Calculated properties

We ran PBEsol on GeSi4C2 (space group R3m) (+1.5% biaxial strain in the (0001) plane) and found that its mean atomic volume is 14.4 Å3/atom.
We ran r2SCAN on Ni2Au3CuSn6 (space group P-31c) (at 12 GPa) and found that its volume change is -8.679 %.
When SnZnMgO4 (space group #8) is calculated with r²SCAN0, the theoretical lowest direct bandgap is 4.682 eV and the median optical excitation energy is 12.45 eV.
When Cu3ZnO4 (space group #223) is calculated with r2SCAN, the crystallographic density Dx is 6.622 g/cm^3, the mean nearest-neighbour distance is 1.975 Å, the unit cell dimension a is 5.434 Å and the ⟨d⟩ from the Zn site to its 8 NNs is 2.353 Å.
We ran PBEsol on U2N2Se (space group P-3m1) and found that its formation energy is -1.47 eV atom⁻¹.
We ran PBEsol on PdGe3P4 (space group #121) and found that its formation energy is -0.12 eV atom⁻¹.
We ran HSE06 on Al2SiSe (space group #122) (pressurized to 4 GPa) and found that its unit cell dimension a is 5.593 Å, its c is 11.32 Å, its crystallographic density Dx is 3.022 g/cm^3, its mean nearest-neighbour distance is 2.403 Å and its ⟨d⟩ from the Si site to its 4 NNs is 2.374 Å.
We ran r2SCAN on VHfO4 (space group #113) and found that its average DOS within approximately ±0.4 eV of the Fermi level is 0.344 states/eV per atom, its spin polarization P close to the Fermi level is 100 % and its largest single-site spin moment (m_max) is 1.085 μB.
When ordered Ga1.5Al1.5P2N (space group #156) is calculated with HSE06, the mean atomic volume is 16.9 Å3/atom.
When GeSi8C (space group #160) (using the SnSi8C cell parameters) is calculated with r2SCAN (remark: doubtful), the average DOS within approximately ±0.2 eV of the Fermi level is 0.043 states/eV per atom.
We ran r2SCAN on Nb5Te4 (space group #87) (ε_[001] = +3%, uniaxial) and found that its average strain perpendicular to the loading direction is -0.718 %.
In experiments on Cu (3-layer polytype, Fm-3m), the Debye temperature is 315 K (calorimetric, Debye curve fitted where Cm = half of 3R). In experiments on Cu (Fm-3m), the longitudinal speed of sound is 4.6 km/s (plate (bulk) velocity) and the transverse speed of sound is 2260 m/s (mean value). When hcp copper is calculated with r2SCAN, the polycrystalline longitudinal sound velocity is 5.080 km s⁻¹, the vt (polycrystal) is 2.485 km s⁻¹ and the elastic Debye temperature θD is 368.3 K.
When ordered Sn0.625Ge0.375O (space group #99) (+2.4% biaxial (001) strain at constant perpendicular cell length) is calculated with rev-vdW-DF2, the hole effective mass mh* harmonically averaged over directions is 2.365 m₀, the ΔE vs. the undeformed cell is 9.886 meV per atom and the avg. in-plane stress (+ = tension) is 4.068 GPa.
We ran AM05 on LiCa2AgP2 (space group P-6m2) and found that its mean atomic volume is 19.6 Å3/atom.
When ordered Hg0.5Cd0.5S0.5Te0.5 (space group #160) (using the HgZnSTe cell parameters) is calculated with PBEsol, the average DOS within approximately ±0.2 eV of the Fermi level is 0.054 states/eV per atom.
We ran HSE06 on ordered Zr0.5Ti0.5MoSi (space group #31) and found that its theoretical band-gap energy is 0.00 eV.